First-principles data

Σ5 (110)/(7-10)[001] asymmetric tilt grain boundary in fcc Ir by r2SCAN → nearest-neighbor Ir-Ir distance (shortest) 2.42 angstrom